First-principles data

Crystal	Symmetry	Method	Bulk modulus K [GPa]
K2CdTe2	Ibam, no. 72	r2SCAN+rVV10	19
Cr2ZrO8	P-3m1, no. 164	r2SCAN	27
Sr7In3O2	Cmmm, no. 65	r2SCAN	40
Sc6As2S	P-62m	r2SCAN	93
Rb4OI	P4/nmm	r2SCAN+rVV10	9
Y2NiBi4	P-4m2, no. 115	r2SCAN+rVV10	69
Mg8Hg3ReS12	P1, no. 1	r2SCAN	59
La3AuSi3	C2/m	r2SCAN	78